r2SCAN+D3 run on TaAs2S2 [No. 160] finished: maximum local magnetic moment = 0.26 μ_B, magnetisation μ_0M = 0.06 T, magnitude of the spin polarization at the Fermi level = 36 %, energetic preference for ferromagnetism over the lowest-lying alternative ordering = 0.0 meV per magnetic atom
r²SCAN run on CaFeAgAs2 [No. 14] finished: maximum local magnetic moment = 3.20 μ_B, magnetisation μ_0M = 0.00 T, energetic preference for ferromagnetism over the lowest-lying alternative ordering = -328 meV per magnetic atom
r2SCAN+rVV10 run on RbCrCl3 [No. 12] finished: maximum local magnetic moment = 3.37 μ_B, magnetisation μ_0M = 0.00 T, energetic preference for ferromagnetism over the lowest-lying alternative ordering = -51.9 meV per magnetic atom
r2SCAN+rVV10 run on Sc3AlO [No. 194] finished: maximum local magnetic moment = 0.12 μ_B, magnetisation μ_0M = 0.06 T, magnitude of the spin polarization at the Fermi level = 8 %
GGA-PBE run on MnAlB [Cmcm] finished: maximum local magnetic moment = 1.34 μ_B, magnetisation μ_0M = 0.00 T, magnitude of the spin polarization at the Fermi level = 0.0 %, energetic preference for ferromagnetism over the lowest-lying alternative ordering = -13 meV per magnetic atom
GGA-PBE run on HfVRu2 [P4/mmm] finished: maximum local magnetic moment = 0.43 μ_B, magnetisation μ_0M = 0.10 T, magnitude of the spin polarization at the Fermi level = 56 %, energetic preference for ferromagnetism over the lowest-lying alternative ordering = 5 meV per magnetic atom
r²SCAN run on RuO2 [No. 205] finished: maximum local magnetic moment = 0.57 μ_B, magnetisation μ_0M = 0.00 T, magnitude of the spin polarization at the Fermi level = 0.0 %, energetic preference for ferromagnetism over the lowest-lying alternative ordering = -6 meV per magnetic atom
r²SCAN run on LaY6Ni [No. 164] finished: maximum local magnetic moment = 0.28 μ_B, magnetisation μ_0M = 0.00 T, magnitude of the spin polarization at the Fermi level = 0.0 %, energetic preference for ferromagnetism over the lowest-lying alternative ordering = -40 meV per magnetic atom